First-principles data

With DFT (r2SCAN), we obtain for Dy2InGe2 [P4/mbm] a bulk modulus of 76 GPa.
Calculations on monoclinic bismuth orthoniobate [No. 5] with hybrid DFT (HSE06) yield a calculated band gap of 3.68 eV. When BiNbO4 (phase not stated) is measured, the band gap is 2.6 eV.
Calculations on CeNiCl6 [P-31m] with r2SCAN+U+rVV10 yield a calculated least direct gap of 1.53 eV.
With DFT (r2SCAN), we obtain for tetragonal Y2MgPt4Ga3 [No. 115] a plasma frequency of 4.39 eV, a rms Fermi velocity of 5.87 ×10⁵ m/s, a resistivity times mean free path of 15.3 ×10⁻¹⁶ Ω m², a lowest plasma frequency of 3.80 eV, a highest plasma frequency of 4.66 eV and a resistivity times mean free path along best axis of 13.2 ×10⁻¹⁶ Ω m².
With r2SCAN+rVV10, we obtain for monoclinic Hf2TiSe6 [No. 12] an elastic constant (C46) of 21.3 GPa.
With r2SCAN+rVV10, we obtain for orthorhombic K2NaGaAs2 [No. 72] a field gradient Vzz (K) of -1.55 ×10²¹ V/m², a field gradient's asymmetry (K) of 0.04, a quadrupole coupling size (K) of 2.25 MHz, a highest NQR line (K) of 1.13 MHz, a field gradient Vzz (Na) of 1.05 ×10²¹ V/m² and a field gradient's asymmetry (Na) of 0.24.
With DFT (r2SCAN), we obtain for orthorhombic CuScTiS4 [No. 74] a colour CIELAB (L*) of 67, a colour CIELAB (a*) of 0.00, a colour CIELAB (b*) of 13 and a colour CIELAB (C*) of 13.
Calculations on HP-LaPtSn with DFT (r2SCAN) yield a states at the Fermi level per eV per atom of its element (La 5d) of 0.32, a states at the Fermi level per eV per atom of its element (La 4f) of 0.034, a states at the Fermi level per eV per atom of its element (Pt 5d) of 0.12, a states at the Fermi level per eV per atom of its element (Sn 5s) of 0.040 and a states at the Fermi level per eV per atom of its element (Sn 5p) of 0.14.
With r2SCAN+rVV10, we obtain for P-copper tungsten sulfide an electron mass (in the ab plane) of 1.3 m_e and an electron mass (along c) of 0.78 m_e.
Calculations on monoclinic La2NiGa2 [No. 12] with DFT (r2SCAN) yield a nearest neighbours (Ni–Ga) of 2.45 Å and a nearest neighbours (La–Ni) of 2.88 Å.
With DFT (r2SCAN), we obtain for Ca4MgSi2N6 [Fddd] a mean Bader basin volume (Ca) of 12.5 Å³, a mean Bader basin volume (Mg) of 5.8 Å³, a mean Bader basin volume (Si) of 3.3 Å³ and a mean Bader basin volume (N) of 18.8 Å³.
With r2SCAN + SOC, we obtain for trigonal LiGaHfBr6 [No. 163] a valence spin splitting of 0.00 meV, a valence spin splitting coefficient α of 0.00 eV Å, a conduction spin splitting of 0.00 meV and a conduction spin splitting coefficient α of 0.00 eV Å.